AlRuSc (space group I4mm, #107) by r2SCAN -> threshold photon energy ħω_ib for interband absorption 0.47 eV, solar absorptance of an opaque sample 49 %, luminous transmittance of a 10 nm thick film 23 %, energy width ΔE of the hyperbolic window 0.00 eV, average interband ε₂ between 800 and 2500 nm 22
HfZr2Ni (space group Cmcm) by r2SCAN -> unscreened plasma frequency 2.65 eV, rms band velocity at the Fermi level 2.15 ×10⁵ m/s, ρ0 × λ 16.7 ×10⁻¹⁶ Ω m², smallest intraband plasma frequency 2.26 eV, ωp,max 2.99 eV, resistivity scaling figure of merit ρλ for the best axis 13.6 ×10⁻¹⁶ Ω m²
CaO₁₀P₂V₂ (space group Fdd2, #43) by r2SCAN+U shifted to the HSE06 gap -> direct-transition absorption onset at α = 1 × 10⁴ cm⁻¹ 3.45 eV, computed optical absorption onset relative to Eg 0.18 eV, direct-transition absorption onset at α = 10 × 10⁴ cm⁻¹ 4.83 eV, direct-transition absorption coefficient α(589 nm) 0.00 per μm, maximum theoretical PV efficiency for a 0.5-micrometer-thick absorber (direct absorption only) 1.3 %
La₂S₆ScTi (space group P2₁/c, #14) by r2SCAN -> S 3p orbital occupancy per atom 4.7, occupied S 3p band center relative to the valence band maximum -3.29 eV
Cu₂FO₂ (space group C2/c, #15) by r2SCAN -> volume 11.0 A^3/atom
C₁₂H₁₁Cl₃N₃Ru (space group P-1, #2) by r2SCAN+rVV10 -> C–H nearest-neighbor distance 1.08 Å, C–N nearest-neighbor distance 1.15 Å, Ru–N nearest-neighbor distance 2.01 Å, Ru–Cl nearest-neighbor distance 2.32 Å
Bi₂IrSc₅ (space group Pnma, #62) by r2SCAN -> mean Sc Bader volume 13.4 Å^3, mean Ir Bader volume 39.0 Å^3, mean Bi Bader volume 40.6 Å^3
CuMnRhSe4 (space group Imma) by r2SCAN -> Cu–Se nearest-neighbor distance 2.38 Å, Rh–Se nearest-neighbor distance 2.50 Å, Mn–Se nearest-neighbor distance 2.51 Å
F₆InTiTl (space group Cm, #8) by r2SCAN+U -> In 5p orbital occupancy per atom 0.5, occupied In 5p band center relative to the valence band maximum -4.04 eV, Ti 3d orbital occupancy per atom 1.7, occupied Ti 3d band center relative to the valence band maximum -5.24 eV, F 2p orbital occupancy per atom 5.5, occupied F 2p band center relative to the valence band maximum -4.09 eV
La6RuRh2Ir (space group R3) by r2SCAN -> CIELAB lightness 76, CIELAB a* 0.00, b* (CIELAB color) -1, C* 1
Hf2Pt3Au (space group P4mm) by r2SCAN -> ΔHf -1.07 eV/atom
S₂Se₂Te₃Y₄ (space group C2/m, #12) by HSE06 -> computed E_gap 2.08 eV
CuIrScSi₂ (space group I-4m2, #119) by r2SCAN -> unscreened Drude plasma energy 4.50 eV, smallest principal Drude plasma energy ħω_p 3.99 eV, lowest plasmon energy 18.27 eV, −ε1/ε2 at 633 nm 0.06, solar absorptance of an opaque sample 41 %, luminous transmittance of a 10 nm thick film 30 %
KMg2AlF8 (space group C2/m) by r2SCAN -> n-type DOS effective mass 0.58 m_e, electron effective density of states (Nc) at 300 K 1.1e+19 cm⁻³, energy distance from the lowest conduction band to the next 2.85 eV, mh* 5.7 m_e, hole density-of-states effective mass 13 m_e, 300 K effective density of valence-band states NV 1.2e+21 cm⁻³
V₃Zn₄ (space group P2₁/m, #11) by r2SCAN (remark: metallic, and in good metals electrons carry most of the heat) -> B/G 2.13, longitudinal acoustic velocity 5.13 km/s, transverse sound velocity 2.76 km/s, average elastic wave velocity vm 3.08 km/s, Debye temperature θD 382 K, theoretical minimum κL 1.0 W/mK
CeNaO₅V (space group C2/c, #15) by r2SCAN -> O 2p orbital occupancy per atom 4.7, occupied O 2p band center relative to the valence band maximum -1.94 eV
Ag₃Cl₈Hf (space group C222, #21) by r2SCAN+rVV10 -> Fermi-level density of states 0.37 per eV per atom
C₁₃H₁₅NO₄ (space group P-1, #2) by r2SCAN+SOC -> SOC-induced valence-band spin splitting 0.00 meV, valence-band spin-splitting strength αv 0.00 eV Å, conduction-band spin splitting Δc 0.00 meV, coefficient α of the linear-in-k spin splitting in the conduction band 0.00 eV Å
In₃Sb₂ (space group P-3m1, #164) by r2SCAN+rVV10 -> Re(ε) at 633 nm -8.7, imaginary part of the dielectric constant at a wavelength of 633 nm 35
Ba₆PtSb₂ (space group P-62m, #189) by r2SCAN+rVV10 -> N(EF) with SOC 0.87 per eV per atom
CrSiO3 (space group C2/c) by r2SCAN+U -> largest local spin moment inside an integration sphere 3.14 μ_B
Mg₄PdSn (space group C2/c, #15) by r2SCAN -> mean Mg Bader volume 8.9 Å^3, mean Pd Bader volume 39.7 Å^3, mean Sn Bader volume 55.4 Å^3
AsBa₂GePt₆ (space group R-3m, #166) by r2SCAN -> Fermi-level density of states 0.40 per eV per atom
Ga₃NO₃ (space group Pm, #6) by r2SCAN shifted to the HSE06 gap -> long-wavelength limit of the optical refractive index n∞ 1.87, electronic contribution to the dielectric constant 3.49, refractive index n (λ = 589 nm) 1.91, zero-frequency electronic birefringence Δn(0) 0.034, birefringence Δn at 589 nm 0.026, direct-transition absorption onset at α = 1 × 10⁴ cm⁻¹ 3.16 eV